First-principles data

B2 ScRu (Pm$\bar{3}$m), at p = 6 GPa; TPSS; electronic DOS in a window of about ±0.2 eV centered on the Fermi energy: 0.826 states/eV per atom; average v$_{F}$: 5.585 10⁵ m/s
hcp copper, (11$\bar{2}$0) biaxial strain, ε = +3%; GGA-PBEsol; lattice parameter a: 2.551 Å; unit-cell edge length c: 4.261 Å; D$_{calc}$: 9.017 g cm⁻³; nearest-neighbor distance averaged over all atoms: 2.457 Å; shortest center-to-vertex distance in the Cu coordination polyhedron: 2.457 Å; longest center-to-vertex distance in the Cu coordination polyhedron: 2.586 Å [measured: unstrained Cu (fcc, Fm-3m): density 8.9 g/cm³]
calcium dihydride (Fm$\bar{3}$m), at p = 4.5 GPa; AM05; lowest ω$_{opt}$(Γ) (< 0 if imaginary): 771.4 cm⁻¹
CsTlF3 (Fm-3m), -1% biaxial strain in the (001) plane; HSE06@PBE; theoretical band-gap energy: 2.64 eV
Ag6TiMn2F18 (P-3m1); r²SCAN; maximum local spin moment: 3.020 μ_B
hexagonal yttrium monoaluminate; r²SCAN; electron effective mass m*: 0.41 m_e
hafnium tin sulfide HfSnS$_{4}$ (Cmmm), (001) biaxial strain, ε = -1%; DFT-LDA; theoretical band-gap energy: 0.00 eV
Zr-Ti compound ZrTi$_{5}$ (P$\bar{6}$m2), ε_[11$\bar{2}$0] = +3%, uniaxial; GGA-PBE; electronic DOS in a window of about ±0.2 eV centered on the Fermi energy: 1.090 states/eV per atom
niobium(IV) selenide, ultrathin sheet, strained -1.5% along both in-plane axes; MACE-MPA-0 (machine-learned potential) (remark: without LO-TO splitting); ω$_{max}$(Γ): 290 cm⁻¹
SnO, sheet, +4.8% uniaxial strain along a shortest lattice vector; r²SCAN; ionization potential: 5.62 eV
Ca$_{2}$TiSiO$_{6}$ (P4/mmm), ordering with P4/mmm symmetry, 33% of pairs unlike; PET-OMAD-S (machine-learned potential); ΔE vs. Fm$\bar{3}$m order: 56.38 meV atom⁻¹
ordered Cd$_{0.75}$Hg$_{0.25}$Se$_{0.75}$Te$_{0.25}$ (P3m1); GGA-PBEsol (remark: without LO-TO splitting); ω$_{max}$(Γ): 186 cm⁻¹
barium lanthanum niobium oxide Ba$_{2}$LaNbO$_{6}$ (C2/m), (010) biaxial strain, ε = -1.5%; GGA-PBEsol; strain energy: 5.648 meV atom⁻¹; direction-averaged in-plane stress σ$_{ip}$ (positive for tension): -3.706 GPa
lanthanum ruthenium cadmium boride LaRu$_{2}$Cd$_{2}$B (P4/mmm); DFT-LDA; heat of formation: -0.13 eV per atom
copper nickel sulfide CuNiS$_{2}$ (P$\bar{6}$m2); DFT-LDA; net magnetic moment μ: 0.00 μB per atom
ordered In$_{0.8}$Al$_{0.2}$As (R3m); PET-MAD-S 1.6+D3(BJ) (machine-learned potential); lowest ω$_{opt}$(Γ) (< 0 if imaginary): 32.14 cm⁻¹